Calculated properties

With HSE06, we obtain for the La-Au-Zn compound La3AuZn2 (#123) a lowest Γ-point phonon frequency excluding acoustic modes (imaginary reported as negative) of 52.62 cm^-1.

With PBEsol, we obtain for lanthanum ditelluride (#12) (ε_[100] = -0.75%, uniaxial) a lowest Γ-point phonon frequency excluding acoustic modes (imaginary reported as negative) of 39.74 cm^-1.